First-principles data

According to ωB97M-V//ωB97X-D3(BJ), SiCl2(OH)2⁻(g) → SiCl2(OH)⁻(g) + OH(g) (remark: not checked against measurements) has an energy of dissociation at 0 K of 3.09 eV.
At the ωB97M-V//ωB97X-D3(BJ) level, the dissociation of W(PF3)2⁺ into W(PF3) and PF3⁺ in the gas phase (remark: not checked against measurements; a ground state's spin is unsure) shows an energy of dissociation at 0 K of 6.06 eV.
At the ωB97M-V//ωB97X-D3(BJ) level, the gas-phase dissociation Sn(OAc)2⁺ → Sn(OAc) + OAc⁺ (rearranged) (remark: not checked against measurements) shows an energy of dissociation at 0 K of 3.14 eV.
At the ωB97M-V//ωB97X-D3(BJ) level, H loss from gas-phase SO2H2⁺ to give rearranged HSO2⁺ (remark: not checked against measurements; the ion is at best metastable) shows an energy of dissociation at 0 K of -0.96 eV.
According to ωB97M-V//ωB97X-D3(BJ), the gas-phase dissociation TiCl2(OMe)2⁻ → TiCl(OMe)2 + Cl⁻ (remark: not checked against measurements) has an energy of dissociation at 0 K of 2.21 eV.
According to ωB97M-V//ωB97X-D3(BJ), the gas-phase unimolecular decomposition of the Sn(SH)4 cation to the Sn(SH)3 cation and neutral SH (remark: not checked against measurements) has an energy of dissociation at 0 K of 1.06 eV.
According to ωB97M-V//ωB97X-D3(BJ), the gas-phase dissociation TiF4(NCMe)⁺ (rearranged) → TiF4 + MeCN⁺ (NCMe: acetonitrile) (remark: not checked against measurements) has an energy of dissociation at 0 K of 1.42 eV.
At the ωB97M-V//ωB97X-D3(BJ) level, the gas-phase dissociation Ru(allyl)(CO)⁻ → Ru(CO)⁻ + allyl (remark: not checked against measurements; unsure, as CCSD(T) disagrees; a ground state's spin is unsure) shows an energy of dissociation at 0 K of 2.76 eV.